Calculated properties

[HSE06 hybrid DFT] monoclinic HfO2 in P21/c, Ca on Hf's site next to S on O's site, charge -1, spin 1/2, on the O site with 3 Hf at a mean 2.08 Å, about C1 symmetry (remark: this charge is never the stable one): total spin population on the Ca atoms = 0.02 electrons, total spin population on the Hf atoms = 0.00 electrons, total spin population on the O atoms = 0.40 electrons, total spin population on the S atoms = 0.58 electrons